Calculated properties

Within MACE-MPA-0+D3(BJ) (machine-learned potential), CClF3 (No. 36) (remark: doubtful: it relaxed to a cell whose proportions differ from the given one's by over 8%) is found to have a volume of 16.7 Å³ per atom.

Within revTPSS, Cu2GaAlO4 (P-3m1) (+1.6% biaxial strain in the (0001) plane) is found to have a calculated smallest direct gap of 2.027 eV.

TmMn2Ge2 (No. 139) (biaxial ε_∥ = +1.5%, (110) plane) was studied in PBEsol, where its magnetic moment equals 1.09 μB per atom.

Within OFR2, Ba2Pd3O5 (Cmmm) (at 20 GPa) is found to have a density of states within about 0.2 eV of the Fermi level of 0.544 states/eV per atom.

Within HSE06, SrPbMo2O8 (No. 82) is found to have a volume of 15.0 Å³ per atom.

Ge2Zn2STe3 (P4/mmm) was studied in SevenNet-0 (machine-learned potential), where its bulk modulus equals 48 GPa.

In3AlP2Sb2 (No. 6) was studied in SevenNet-l3i5 (machine-learned potential), where its elastic Debye temperature equals 219.2 K.

Rb2BaZn2S4 (No. 2) (P-1-ordered, unlike-pair fraction 25%) was studied in BLYP (remark: doubtful: it includes the strain energy of another functional's geometry), where its formation energy equals -1.31 eV per atom.